Calculated properties

- InAl3P3Sb [Pmm2]: DFT-PBEsol calculated bandgap 0.8 eV
- Ir3S8 [R-3]: DFT (LDA) mean density of states in a window of roughly ±0.4 eV centred on E_F 0.268 states/eV per atom
- SrPdAl3 [I4mm]: DFT-PBEsol (remark: without LO-TO splitting) maximum zone-center phonon frequency (no LO-TO splitting) 312 cm^-1
- AgIn2Sn [P4mm]: PET-OMat-S (machine-learned potential) G_VRH 5.32 GPa, Young's modulus (Voigt–Reuss–Hill average) 15.34 GPa, C11 62.50 GPa, C12 27.51 GPa, C13 39.46 GPa, C33 53.57 GPa
- In5Ga2N7 [I-4m2]: DFT (r2SCAN) V/N 14 Å³ per atom
- Hf2NbC2 [R-3m]: DFT-PBEsol min. optical phonon freq. at Γ (imag. as negative) 89.20 cm^-1
- InAl4SbP4 [Cm]: hybrid DFT (HSE06) m_h* (harmonic average over directions) 0.341 mₑ, G_VRH 43.29 GPa, Young's modulus (Voigt–Reuss–Hill average) 109.5 GPa, highest Γ-point phonon frequency of the simulation cell 443.5 cm^-1, formation energy referenced to the Cm phases of InAl4Sb5 and InAl4P5 38.07 meV atom⁻¹, Hill-averaged Poisson ratio 0.265
- CsSbTe2 [R3m]: AK13 mean electronic dielectric constant ε_∞ 9.805, direction-averaged n(0) 3.131